DFT results

At the PBE level, Si3HfO8 [Pmmm] (remark: doubtful: it includes the strain energy of another functional's geometry) shows a formation enthalpy of -2.7 eV/atom.
At the MACE-MPA-0 (machine-learned potential) level, cristobalite-type aluminum phosphate [I-4] shows a formation enthalpy of -2.8 eV/atom. Measurements on AlPO4 (hexagonal, P3121) find a formation enthalpy of -1734 kJ/mol, or -2.995 eV/atom (298.15 K).
According to PBE+D3(BJ), a 2D sheet of indium monosulfide (InS) [P63/mmc] (1-layer-thick film) has a formation enthalpy of -0.5 eV/atom.
At the PBEsol+D3(BJ) level, a 2D sheet of aluminum monoselenide (AlSe) [C2/m] (1-layer-thick film) (remark: doubtful: it includes the strain energy of another functional's geometry) shows a formation enthalpy of -0.4 eV/atom.
At the PBEsol level, HfTi2C3 [Immm] shows a formation enthalpy of -0.9 eV/atom.
At the PET-OMAD-S+D3(BJ) (machine-learned potential) level, ordered In0.5Ga0.5Se0.5Te0.5 [R3m] shows a formation enthalpy of -0.3 eV/atom.
At the WC level, Fe7WNi2 [Amm2] (remark: doubtful: it includes the strain energy of another functional's geometry) shows a formation enthalpy of 0.0 eV/atom.
According to PBEsol, Tl2TiF6 [P-3m1] has a formation enthalpy of -2.7 eV/atom.
At the PBEsol level, W2MoCrC4 [Pmm2] shows a formation enthalpy of -0.2 eV/atom.
According to PBE, NiCu4 [C2/m] has a formation enthalpy of 0.0 eV/atom.
According to PBEsol, In4HfGeSi2O14 [Cm] has a formation enthalpy of -2.2 eV/atom.
According to vdW-DF-C09, orthorhombic tungsten phosphide (remark: doubtful: it includes the strain energy of another functional's geometry) has a formation enthalpy of -0.4 eV/atom.
According to optB88-vdW, TiTa [Cmmm] (remark: doubtful: it includes the strain energy of another functional's geometry) has a formation enthalpy of 0.1 eV/atom.
At the PET-OMat-S (machine-learned potential) level, IrPtCoAl3 [P4mm] shows a formation enthalpy of -0.8 eV/atom.
At the PBEsol level, a sheet of CuSnO2 [P4mm] (1 layer) (remark: doubtful: it includes the strain energy of another functional's geometry) shows a formation enthalpy of -0.8 eV/atom.
According to PET-OMat-S (machine-learned potential), ordered BeCd0.5Zn0.5Te0.5Se1.5 [Cm] has a formation enthalpy of -0.6 eV/atom.
According to r2SCAN, InGaS2Te [Imm2] has a formation enthalpy of -0.7 eV/atom.
At the r²SCAN+rVV10 level, VNi3Te8 [C2/m] (remark: doubtful: it includes the strain energy of another functional's geometry) shows a formation enthalpy of -0.3 eV/atom.
At the PBE level, ordered Ta0.5Nb0.5C [R-3m] (remark: doubtful: it includes the strain energy of another functional's geometry) shows a formation enthalpy of -0.7 eV/atom.
According to PET-OMAD-S (machine-learned potential), ZrSiC2 [P63mc] has a formation enthalpy of 0.0 eV/atom.
At the PBE+D3(BJ) level, a 2D sheet of AlGaMgS4 [R3m] (1-layer-thick film) shows a formation enthalpy of -0.9 eV/atom.
According to WC, Zr2BC [R-3m] (remark: doubtful: it includes the strain energy of another functional's geometry) has a formation enthalpy of -0.7 eV/atom.
According to PBE, Ta2TiC3 [P-3m1] has a formation enthalpy of -0.8 eV/atom.
According to TPSS, MoWIr2O8 [P-1] (remark: doubtful: it includes the strain energy of another functional's geometry) has a formation enthalpy of -1.3 eV/atom.
According to LDA, Ti2Sn3S5Se5 [P3m1] (remark: doubtful: it includes the strain energy of another functional's geometry) has a formation enthalpy of -0.7 eV/atom.
According to PBE, KTiSn2O6 [Amm2] has a formation enthalpy of -1.7 eV/atom.
According to r²SCAN+rVV10, ordered Ta0.5Nb0.5WSe1.5S2.5 [Pm] (remark: doubtful: it includes the strain energy of another functional's geometry) has a formation enthalpy of -1.0 eV/atom.
According to PBEsol, a 2D sheet of alpha-germanium selenide [Pnma] (1-layer-thick film) (remark: doubtful: it includes the strain energy of another functional's geometry) has a formation enthalpy of -0.2 eV/atom.
According to r2SCAN, CsCl-type potassium chloride (remark: doubtful: it includes the strain energy of another functional's geometry) has a formation enthalpy of -2.2 eV/atom. In the lab, KCl (sylvite, Fm-3m) shows a formation enthalpy of -435.9 kJ/mol, or -2.259 eV/atom (298 K).
According to PET-OMAD-S (machine-learned potential), ordered ZrSi0.5Ge0.5 [P21/m] has a formation enthalpy of -1.0 eV/atom.
At the WC level, YScTa2O8 [P2] (remark: doubtful: it includes the strain energy of another functional's geometry) shows a formation enthalpy of -3.3 eV/atom.
According to r2SCAN, In4AlGaAs6 [Cm] has a formation enthalpy of -0.4 eV/atom.